Cs$_{2}$TaOBrCl$_{4}$ [I4mm] was studied in r2SCAN meta-GGA, where its calculated density equals 3.981 g/cm3, its mean nearest-neighbor separation equals 2.577 angstrom, its lattice constant a equals 7.241 angstrom, its cell parameter along the c axis equals 10.89 angstrom, its mean Cl NN distance equals 2.409 angstrom and its mean Br NN distance equals 2.848 angstrom.

Within SOGGA11-X, AgGaPH [P3m1] is found to have a calculated energy gap of 2.85 eV.

Within DFT (PBEsol), Ag$_{3}$BiTe$_{4}$ [C2/m] is found to have a ΔE$_{f}$ of -0.05 eV per atom.

CoPd5 [P-62m] was studied in HSE06 hybrid DFT (remark: doubtful: the run may have ended in a false, metastable or unconverged electronic or spin state), where its lowest optical-branch frequency at the BZ center (negative for an imaginary mode) equals -183.1 1/cm.

ordered GaAs$_{0.5}$Sb$_{0.5}$ [P4/nmm] was studied in PET-OMat-S (machine-learned potential), where its average volume per atom equals 22.5 Å³/atom.

Lu$_{2}$InBiO$_{6}$ [R3] was studied in DFT (PBEsol), where its m$_{e}$* equals 0.92 m_e.

In$_{2}$AlGaTe$_{3}$Se [Cm] was studied in DFT (PBEsol), where its Voigt–Reuss–Hill shear modulus equals 12.82 GPa, its modulus of elasticity (Hill average) equals 32.55 GPa, its highest zone-center phonon frequency of the computed cell equals 357.2 1/cm, its In$_{2}$AlGaSe$_{4}$–In$_{2}$AlGaTe$_{4}$ mixing energy (Cm endmembers as reference) equals -0.999 meV atom⁻¹, its Hill-averaged Poisson ratio equals 0.269 and its aggregate compressional wave velocity V$_{P}$ equals 2.663 km s⁻¹.

YRhCoP$_{2}$ [I-4m2] was studied in SevenNet-0 (machine-learned potential) (remark: not the ground state), where its lowest optical-branch frequency at the BZ center (negative for an imaginary mode) equals 99.88 1/cm.